Calculated properties

Task: estimate the r2SCAN+rVV10 result for tetragonal HfO$_2$ (P42/nmc) whose cation sites are 3.12% Gd and 3.12% Sc and whose O sites are 1.56% vacant for charge compensation (stress-free, one quasi-random Hf30GdScO63 cell) (remark: not checked against measurements; the tetragonal cell is distorted, and is tetragonal only on average).
Answer: one third of the trace of the optical dielectric tensor 4.70

Task: estimate the HSE06 result for monoclinic (P21/c) HfO$_2$ with Y on 12.5% and Ce on 6.25% of cation sites and compensating vacancies on 3.12% of O sites (stress-free, one quasi-random Hf26Y4Ce2O62 cell) (remark: not checked against measurements).
Answer: one third of the trace of the optical dielectric tensor 4.20